Simulation summary

Task: estimate the DFT (r2SCAN) result for tetragonal TiTa2Cr (P4/mmm).
Answer: magnitude of the Cr spin magnetic moment with spin-orbit coupling 0.61 Bohr magnetons

Q: What does DFT (r2SCAN) give for MnNiSn (F-43m)?
A: The magnitude of the Mn spin magnetic moment with spin-orbit coupling is 3.82 Bohr magnetons and the total spin magnetization with SOC is 3.72 μB per formula unit.

Task: estimate the r2SCAN+rVV10 result for RbAmSe4 (P4/nbm).
Answer: magnitude of the Am spin magnetic moment with spin-orbit coupling 5.87 Bohr magnetons and total spin magnetization with SOC 5.89 μB per formula unit

Q: What does DFT (r2SCAN) give for Ru2CrSb (Fm-3m)?
A: The magnitude of the Ru spin magnetic moment with spin-orbit coupling is 0.17 Bohr magnetons and the magnitude of the Cr spin magnetic moment with spin-orbit coupling is 3.03 Bohr magnetons.

Q: What does r2SCAN+rVV10 give for tetragonal CuMnTe2 (P-4m2)?
A: The magnitude of the Cu spin magnetic moment with spin-orbit coupling is 0.15 Bohr magnetons, the magnitude of the Mn spin magnetic moment with spin-orbit coupling is 4.17 Bohr magnetons and the total spin magnetization with SOC is 4.03 μB per formula unit.

Task: estimate the r2SCAN+rVV10 result for monoclinic EuLu2Po4 (P2/m).
Answer: magnitude of the Eu spin magnetic moment with spin-orbit coupling 6.88 Bohr magnetons and total spin magnetization with SOC 6.98 μB per formula unit

Task: estimate the DFT (r2SCAN) result for SnVSe2 (R-3m).
Answer: magnitude of the V spin magnetic moment with spin-orbit coupling 1.60 Bohr magnetons

Q: What does r2SCAN+U give for trigonal Ra3MnSn2O9 (P-3m1)?
A: The magnitude of the Mn spin magnetic moment with spin-orbit coupling is 2.76 Bohr magnetons.